Simulation summary

Within r2SCAN, RuRhP (F-43m, cubic) is found to have a L* value of 76, an a* value of 2, a CIELAB b* of 2 and a chroma C* of 3.
Cu2CdGeTe2Se2 (Fmm2, orthorhombic) was studied in r²SCAN+rVV10, where its L* value equals 60, its a* value equals -1, its CIELAB b* equals -6 and its chroma C* equals 6.